First-principles data

* In2GeBi2 (space group No. 2): r2SCAN+rVV10 shear modulus 15 GPa, Young's modulus 39 GPa
* ordered MgGeAs1.5P0.5 (space group No. 5), (30-1) surface plane: r2SCAN ionization energy 5.31 eV